Simulation summary

monoclinic La₆N₂Se₃S [C2/m]; r²SCAN; hyperbolic spectral bandwidth Δ(ħω) 0.00 eV; mean imaginary dielectric constant ε₂ due to interband transitions at wavelengths of 800 to 2500 nm 20
orthorhombic SrPd₅Sn₃ [Cmcm]; r²SCAN; hyperbolic spectral bandwidth Δ(ħω) 0.00 eV; mean imaginary dielectric constant ε₂ due to interband transitions at wavelengths of 800 to 2500 nm 42
Sc2PtCuAl4 [Amm2]; r²SCAN; hyperbolic spectral bandwidth Δ(ħω) 0.00 eV; mean imaginary dielectric constant ε₂ due to interband transitions at wavelengths of 800 to 2500 nm 31
tetragonal SrY₄In₅ [P4/mmm]; r²SCAN; hyperbolic spectral bandwidth Δ(ħω) 0.00 eV; mean imaginary dielectric constant ε₂ due to interband transitions at wavelengths of 800 to 2500 nm 33
tetragonal HfTi₂Ni [P4/mmm]; r²SCAN; hyperbolic spectral bandwidth Δ(ħω) 0.00 eV; mean imaginary dielectric constant ε₂ due to interband transitions at wavelengths of 800 to 2500 nm 54
tetragonal Mg₁₂In₃Bi [P4/mmm]; r²SCAN; hyperbolic spectral bandwidth Δ(ħω) 0.00 eV; mean imaginary dielectric constant ε₂ due to interband transitions at wavelengths of 800 to 2500 nm 44
trigonal Zn₇GaAl₄ [P3̄m1]; r²SCAN; hyperbolic spectral bandwidth Δ(ħω) 0.00 eV; mean imaginary dielectric constant ε₂ due to interband transitions at wavelengths of 800 to 2500 nm 67
tetragonal La₂Pd₃CuGa₄ [P4̄m2]; r²SCAN; hyperbolic spectral bandwidth Δ(ħω) 0.00 eV; mean imaginary dielectric constant ε₂ due to interband transitions at wavelengths of 800 to 2500 nm 39
tetragonal TiWN₂ [P4/mmm]; r²SCAN; hyperbolic spectral bandwidth Δ(ħω) 0.00 eV; mean imaginary dielectric constant ε₂ due to interband transitions at wavelengths of 800 to 2500 nm 37
monoclinic PdPtBi [C2/m]; r²SCAN; hyperbolic spectral bandwidth Δ(ħω) 0.00 eV; mean imaginary dielectric constant ε₂ due to interband transitions at wavelengths of 800 to 2500 nm 41
trigonal LaMgPt₂Zn₂ [P3̄m1]; r²SCAN; hyperbolic spectral bandwidth Δ(ħω) 0.00 eV; mean imaginary dielectric constant ε₂ due to interband transitions at wavelengths of 800 to 2500 nm 35
orthorhombic La₂CuAl [Imm2]; r²SCAN; hyperbolic spectral bandwidth Δ(ħω) 0.00 eV; mean imaginary dielectric constant ε₂ due to interband transitions at wavelengths of 800 to 2500 nm 44
tetragonal Ca₅MgAg₄ [P4/mmm]; r²SCAN; hyperbolic spectral bandwidth Δ(ħω) 0.00 eV; mean imaginary dielectric constant ε₂ due to interband transitions at wavelengths of 800 to 2500 nm 7.9
monoclinic CaMg₁₁Pd [C2/m]; r²SCAN; hyperbolic spectral bandwidth Δ(ħω) 0.00 eV; mean imaginary dielectric constant ε₂ due to interband transitions at wavelengths of 800 to 2500 nm 48
tetragonal Pd₂CuSn [P4/mmm]; r²SCAN; hyperbolic spectral bandwidth Δ(ħω) 0.00 eV; mean imaginary dielectric constant ε₂ due to interband transitions at wavelengths of 800 to 2500 nm 20
triclinic Ag₆Al₅ [P1̄]; r²SCAN; hyperbolic spectral bandwidth Δ(ħω) 0.00 eV; mean imaginary dielectric constant ε₂ due to interband transitions at wavelengths of 800 to 2500 nm 60